FeHf3 [#63] | PBEsol | volume per atom: 18.7 Å³ per atom
Mn5CoSi6 [Immm] | HSE12s (remark: not the ground state; doubtful) | volume per atom: 17.0 Å³ per atom